DFT results

Within DFT (r2SCAN), MgHf4GaC2 (P-6m2) is found to have a real dielectric function ε1(633 nm) of -0.77 and an ε2 at 633 nm of 13.
Within DFT (r2SCAN), Pd2Rh4Sc2B (I4/mmm) is found to have a real dielectric function ε1(633 nm) of 11 and an ε2 at 633 nm of 27.
Within DFT (r2SCAN), NbS (I41md) is found to have a real dielectric function ε1(633 nm) of 6.7 and an ε2 at 633 nm of 15.
Within DFT (r2SCAN), Sc2C (P-31m) is found to have a real dielectric function ε1(633 nm) of 0.07 and an ε2 at 633 nm of 16.
Al2AgMgSc4 (R-3m) was studied in DFT (r2SCAN), where its real dielectric function ε1(633 nm) equals -1.6 and its ε2 at 633 nm equals 19.
CuPd6Sc (Fm-3m) was studied in DFT (r2SCAN), where its real dielectric function ε1(633 nm) equals -0.16 and its ε2 at 633 nm equals 20.
Within DFT (r2SCAN), InIrTiMg (P4mm) is found to have a real dielectric function ε1(633 nm) of 3.2 and an ε2 at 633 nm of 22.
Ba2AuSn (P4/mmm) was studied in DFT (r2SCAN), where its real dielectric function ε1(633 nm) equals -2.1 and its ε2 at 633 nm equals 18.
Pb2KCl6 (P4_2/mnm) was studied in r2SCAN+rVV10, where its real dielectric function ε1(633 nm) equals 3.3 and its ε2 at 633 nm equals 1.4.
Sc2RhIn8 (P4/mmm) was studied in DFT (r2SCAN), where its real dielectric function ε1(633 nm) equals -5.6 and its ε2 at 633 nm equals 29.
Within DFT (r2SCAN), AuRh4Y5 (P4/mmm) is found to have a real dielectric function ε1(633 nm) of -6.6 and an ε2 at 633 nm of 7.7.
Within DFT (r2SCAN), PdTi2Hf (P4mm) is found to have a real dielectric function ε1(633 nm) of -7.9 and an ε2 at 633 nm of 19.
Within DFT (r2SCAN), Pt7CaSb2P2 (I4/mmm) is found to have a real dielectric function ε1(633 nm) of -1.3 and an ε2 at 633 nm of 24.
IrNi2W (Pmmn) was studied in DFT (r2SCAN), where its real dielectric function ε1(633 nm) equals 12 and its ε2 at 633 nm equals 41.
In3Zr7N2 (Cmmm) was studied in DFT (r2SCAN), where its real dielectric function ε1(633 nm) equals 8.2 and its ε2 at 633 nm equals 21.
Hf4Ir2Cu3 (P-3m1) was studied in DFT (r2SCAN), where its real dielectric function ε1(633 nm) equals -4.0 and its ε2 at 633 nm equals 18.
Within DFT (r2SCAN), IrMg2BaGe (P4/mmm) is found to have a real dielectric function ε1(633 nm) of 9.7 and an ε2 at 633 nm of 13.
WC-type hafnium monosulfide was studied in DFT (r2SCAN), where its real dielectric function ε1(633 nm) equals 13 and its ε2 at 633 nm equals 22.
Within DFT (r2SCAN), GaZn4Ag8 (C2/m) is found to have a real dielectric function ε1(633 nm) of -17 and an ε2 at 633 nm of 12.
OsReV6 (P4/mmm) was studied in DFT (r2SCAN), where its real dielectric function ε1(633 nm) equals 1.2 and its ε2 at 633 nm equals 26.
Within r2SCAN+rVV10, Ag2K3Br7 (I4/mmm) is found to have a real dielectric function ε1(633 nm) of -0.19 and an ε2 at 633 nm of 1.2.
Within DFT (r2SCAN), Ga2Pd2La (P4/nmm) is found to have a real dielectric function ε1(633 nm) of -9.2 and an ε2 at 633 nm of 13.
ScPd2Zn3 (P6/mmm) was studied in DFT (r2SCAN), where its real dielectric function ε1(633 nm) equals -5.9 and its ε2 at 633 nm equals 10.
Within r2SCAN+rVV10, RhTa2Se6 (C2/m) is found to have a real dielectric function ε1(633 nm) of 10 and an ε2 at 633 nm of 8.9.
Within r2SCAN+U, BiMn6O12P (F-43m) is found to have a real dielectric function ε1(633 nm) of 5.3 and an ε2 at 633 nm of 0.53.
B2 PtSc was studied in DFT (r2SCAN), where its real dielectric function ε1(633 nm) equals -7.3 and its ε2 at 633 nm equals 7.5.
Gd5Si4 (Pnma) was studied in DFT (r2SCAN), where its real dielectric function ε1(633 nm) equals 8.8 and its ε2 at 633 nm equals 16.
Within DFT (r2SCAN), Au3PdBa3 (Imm2) is found to have a real dielectric function ε1(633 nm) of 1.6 and an ε2 at 633 nm of 11.
Within DFT (r2SCAN), Zr2SiSb3 (P-4m2) is found to have a real dielectric function ε1(633 nm) of 22 and an ε2 at 633 nm of 24.
ThAsS (P4/nmm) was studied in DFT (r2SCAN), where its real dielectric function ε1(633 nm) equals 1.8 and its ε2 at 633 nm equals 5.1.
Nb3Zn (Pm-3m) was studied in DFT (r2SCAN), where its real dielectric function ε1(633 nm) equals 5.6 and its ε2 at 633 nm equals 26.
Y6CuS5 (C2/m) was studied in DFT (r2SCAN), where its real dielectric function ε1(633 nm) equals -5.7 and its ε2 at 633 nm equals 9.5.